Computed values

With r²SCAN molecular dynamics, we obtain for the recoil ejection of Cl from the surface of HCl-modified H-Si(111) (originally one H on each top Si, 2.6 HCl/nm² added) (individual trajectory of chlorine recoiling perpendicularly outward from the very top of the slab, initial kinetic energy 3.997 eV, 1 Cl–Si bond to the surface, 0 K, 1.15 nm² cell) a height of the Cl atom above its initial position at 281.07 fs of 3.52 Å.
With RPBE//rev-vdW-DF2, we obtain for the reaction 1/2 [RhCl(CO)2]2(g) + 3/2 H2O2(g) → Rh(s) + 2 CO2(g) + HCl(g) + H2O(g) (remark: this method missed its lab check, putting depositions too far uphill) a ΔEel for the reaction of -4.97 eV, a Gibbs reaction energy at 200 °C, all gases at 1 bar each of -6.17 eV, a Gibbs reaction energy at 300 °C, all gases at 1 bar each of -6.40 eV and a Gibbs reaction energy at 400 °C, all gases at 1 bar each of -6.62 eV.
With HSE06-D3(BJ)//r²SCAN+rVV10, we obtain for the reaction P (second layer) + Si (top layer) → P (top layer) + Si (second layer) (direct exchange between the top two layers; the two bonded atoms swap places directly, with no adatom or vacancy to help) on clean Si(001)-(2×1) under −1.5% biaxial strain (in-plane supercell area 2.29 nm²) (remark: not checked against measurements; its electronic state is in doubt) a reaction energy of -0.72 eV and a ΔE to the best-site product found of -0.77 eV.
Calculations on bis(ethylcyclopentadienyl)ruthenium adsorbed on a full inhibitor layer of methanesulfonic acid (bound by MeSO3H → CH3SO3* + ½ H2; 5.7 per nm²) on clean Ru(0001) surface (in-plane cell area 1.57 nm²) with transition-state theory on optB88-vdW//r²SCAN+rVV10 (remark: not checked against measurements; the reference layer relaxed to a lower form; with estimated vibrations) yield an Arrhenius activation energy of molecular desorption at 250 °C of 0.87 eV, a base-10 logarithm of the rate constant for desorption of the intact molecule in s⁻¹ at 150 °C of 7.9, a base-10 logarithm of the rate constant for desorption of the intact molecule in s⁻¹ at 250 °C of 9.9 and a base-10 logarithm of the rate constant for desorption of the intact molecule in s⁻¹ at 350 °C of 11.2.
With r2SCAN meta-GGA, we obtain for a Cr substitutional (Cr(Ir)) in iridium (remark: the same calculation in PBEsol missed its lab check) a relaxation volume ΔV_rel of -1.5 Å3, a dE_f/dε for biaxial strain in the (111) plane, tension positive of 53 meV/% and a ∂E_form/∂ε for [100] uniaxial loading with free lateral relaxation, tensile strain positive of 16 meV/%.
Calculations on the gas-phase electron–RuBr₂(CO)₂ collision process yielding the RuBr(CO)₂⁺ fragment ion, a neutral Br atom and 2 free electrons with PBE0-D3(BJ)//ωB97X-D3(BJ) (remark: not checked against measurements) yield a thermodynamic threshold (T = 0 K) of 11.17 eV.
With PBE0-D3(BJ)/SMD//B3LYP-D4 with 12 explicit outer waters, we obtain for the aqueous equilibrium [SiO(OH)3]⁻ + C2H4O3 ⇌ [Si(C2H2O3)(OH)3]⁻ + H2O (ligand, in any protonation state: glycolate) (remark: not checked against measurements, and ωB97M-V/SMD's mean absolute error on binding constants is 1.8 log units) a decimal logarithm of the equilibrium constant K at 25 °C of 2.8.
Calculations on the aqueous cleavage of the Si-Si bond of Si(SiH3)2(OH)-SiH3 (a cluster model of silicon) by HF (no further explicit waters, etchant at 1 mol/L, direct path with no adduct) with PBE0-D3(BJ)/SMD//B3LYP-D4 (remark: this method missed its lab check; the change with temperature is unreliable) yield a decadic logarithm of the Eyring–Polanyi rate per bond in s⁻¹ at 80 °C with etchant at 1 mol dm⁻³ of -12.2.
With r2SCAN meta-GGA, we obtain for an O atom (bonded to 2 In and 2 Zn; 3.53 Å from the defect) at an O vacancy holding one H (charge +1; as H on metal; the missing O was bonded to 1 In, 1 Ga and 1 Zn; nearest metals Ga at 1.8 Å, Zn at 1.9 Å, In at 2.2 Å, Zn at 3.2 Å and Ga at 3.2 Å) in InGaZnO₄ quenched into the amorphous state at 270 K ps⁻¹ (remark: not checked against measurements; a learned potential made the glass; without the cell's charged background, about 0.2 eV higher per unit of positive charge; with the core hole its sign may differ) an O 1s binding energy shift without final-state effects, relative to the O average in the defect-free film of -0.04 eV and an initial-state contribution to the O 1s binding energy shift, referenced to the same atom with no defect present of 0.04 eV.
Calculations on an O atom (bonded to 2 In and 1 Zn at 1.89 to 2.12 Å) in amorphous In-Ga-Zn-O (In:Ga:Zn = 3:1:2) (defect-free quenched configuration #2) with HSE06 on r²SCAN geometries (remark: such values missed their lab check; a learned potential made the glass) yield an electric quadrupole coupling constant C_Q of the O-17 nucleus of 4.22 MHz.
Calculations on the gas-phase dissociative electron attachment e⁻ + MgH(OEt) → MgH⁻ + OEt with ωB97M-V//ωB97X-D3(BJ) (remark: not checked against measurements; a structure keeps a stray imaginary mode) yield a thermodynamic threshold (T = 0 K) of 3.30 eV.
Calculations on the complex formed by a F interstitial defect and an O interstitial defect (Fᵢ–Oᵢ) in 4H-silicon carbide (P6₃mc, no. 186) (4H host, defect with charge +1 and Cs point-group symmetry) with RPBE at r²SCAN's lattice yield an O-C bond distance at the defect site of 1.398 Å and a F-C bond distance at the defect site of 1.464 Å.